When an O atom (neighbours Zn at 1.93 Å (which has 4 O), In at 2.06 Å (5 O), In at 2.13 Å (6 O)) in amorphous phase of InGaZnO₄ (270 K/ps quench) (defect-free, quenched sample 6, 1 eV broadening, energy scale calibrated to ZnO's measured peak) is calculated with LAK with a full core hole on r2SCAN geometries (remark: not checked against measurements; a learned potential made the glass), the peak cross-section of the O K-edge absorption (1st of 2 peaks) is 0.93 Mb and the peak cross-section of the O K-edge absorption (2nd of 2 peaks) is 0.68 Mb. We ran LAK with a full core hole on r2SCAN geometries on an O atom (neighbours Zn at 1.98 Å (which has 4 O), Zn at 2.07 Å (4 O), In at 2.14 Å (6 O), In at 2.24 Å (5 O)) in amorphous multicomponent oxide with In, Ga and Zn cations in a mole ratio of 1:1:2 (defect-free, quenched sample 6, 1 eV broadening, energy scale calibrated to ZnO's measured peak) (remark: not checked against measurements; a learned potential made the glass) and found that its peak cross-section of the O K-edge absorption (1st of 4 peaks) is 0.88 Mb, its peak cross-section of the O K-edge absorption (2nd of 4 peaks) is 0.92 Mb, its peak cross-section of the O K-edge absorption (3rd of 4 peaks) is 0.31 Mb and its peak cross-section of the O K-edge absorption (4th of 4 peaks) is 0.40 Mb. When an O atom (neighbours Zn at 1.95 Å (which has 4 O), Zn at 1.98 Å (4 O), In at 2.13 Å (5 O), In at 2.28 Å (5 O); 2.48 Å from the defect) at an O vacancy (charge 0; the missing O was bonded to 2 In and 2 Zn; nearest metals Zn at 1.7 Å, In at 1.9 Å, In at 2.3 Å, Zn at 2.3 Å and Zn at 2.9 Å) in amorphous In-Zn mixed oxide with a molar In-to-Zn ratio of 1:5 (1 eV broadening, energy scale calibrated to ZnO's measured peak) is calculated with r2SCAN with half a core hole (remark: not checked against measurements; a learned potential made the glass; it may ionize in a larger cell), the peak cross-section of the O K-edge absorption (1st of 3 peaks) is 1.05 Mb, the peak cross-section of the O K-edge absorption (2nd of 3 peaks) is 0.76 Mb and the peak cross-section of the O K-edge absorption (3rd of 3 peaks) is 0.55 Mb. We ran LAK with a full core hole on r2SCAN geometries on an O atom (neighbours Ga at 1.88 Å (which has 5 O), Ga at 1.91 Å (5 O), In at 2.14 Å (4 O)) in amorphous In-Ga oxide (In:Ga = 1:5) (defect-free, quenched sample 7, 1 eV broadening, energy scale calibrated to ZnO's measured peak) (remark: not checked against measurements; a learned potential made the glass) and found that its peak cross-section of the O K-edge absorption (1st of 3 peaks) is 1.36 Mb, its peak cross-section of the O K-edge absorption (2nd of 3 peaks) is 0.46 Mb and its peak cross-section of the O K-edge absorption (3rd of 3 peaks) is 0.42 Mb. When an O atom (of a hydroxyl; neighbours In at 2.20 Å (which has 6 O), In at 2.22 Å (6 O); H at 0.974 Å; 0.97 Å from the defect) at interstitial H (charge +1; as a hydroxyl; nearest metals Ga at 2.6 Å, In at 2.7 Å, In at 2.7 Å, Zn at 3.2 Å and Ga at 3.2 Å) in amorphous multicomponent oxide with In, Ga and Zn cations in a mole ratio of 2:3:1 (1 eV broadening, energy scale calibrated to ZnO's measured peak) is calculated with LAK with a full core hole on r2SCAN geometries (remark: not checked against measurements; a learned potential made the glass; includes a lasting rearrangement of the glass), the peak cross-section of the O K-edge absorption (1st of 2 peaks) is 1.49 Mb and the peak cross-section of the O K-edge absorption (2nd of 2 peaks) is 1.07 Mb. When an O atom (neighbours Ga at 1.86 Å (which has 4 O), In at 2.06 Å (4 O), In at 2.14 Å (5 O)) in amorphous In-Ga mixed oxide with a molar In-to-Ga ratio of 1:2 (defect-free, quenched sample 8, 1 eV broadening, energy scale calibrated to ZnO's measured peak) is calculated with r2SCAN with half a core hole (remark: not checked against measurements; a learned potential made the glass), the peak cross-section of the O K-edge absorption (1st of 3 peaks) is 0.96 Mb, the peak cross-section of the O K-edge absorption (2nd of 3 peaks) is 0.96 Mb and the peak cross-section of the O K-edge absorption (3rd of 3 peaks) is 0.69 Mb. When an O atom (neighbours Zn at 1.92 Å (which has 4 O), Zn at 2.02 Å (4 O), In at 2.16 Å (5 O), Zn at 2.16 Å (4 O); 2.25 Å from the defect) at an O vacancy (charge 0; the missing O was bonded to 3 In and 1 Zn; nearest metals In at 1.9 Å, Zn at 2.3 Å, In at 2.4 Å, In at 2.5 Å and Zn at 2.8 Å) in amorphous multicomponent oxide with In, Ga and Zn cations in a mole ratio of 2:1:3 (1 eV broadening, energy scale calibrated to ZnO's measured peak) is calculated with r2SCAN with half a core hole (remark: not checked against measurements; a learned potential made the glass; it may ionize in a larger cell), the peak cross-section of the O K-edge absorption (1st of 4 peaks) is 0.82 Mb, the peak cross-section of the O K-edge absorption (2nd of 4 peaks) is 0.83 Mb, the peak cross-section of the O K-edge absorption (3rd of 4 peaks) is 1.06 Mb and the peak cross-section of the O K-edge absorption (4th of 4 peaks) is 1.04 Mb. We ran r2SCAN with a full core hole on the mean spectrum of 8 random O atoms in amorphous In-Zn mixed oxide with a molar In-to-Zn ratio of 5:1 (defect-free, quenched sample 2, 1 eV broadening, energy scale calibrated to ZnO's measured peak) (remark: not checked against measurements; a learned potential made the glass) and found that its peak cross-section of the O K-edge absorption (1st of 3 peaks) is 0.94 Mb, its peak cross-section of the O K-edge absorption (2nd of 3 peaks) is 0.65 Mb and its peak cross-section of the O K-edge absorption (3rd of 3 peaks) is 0.65 Mb.